- monoclinic Gd5V2O12 (space group C2, monoclinic): r2SCAN+U and HSE06 C11 293 GPa, C12 105 GPa, C13 119 GPa, C22 246 GPa, C23 85.9 GPa, C33 245 GPa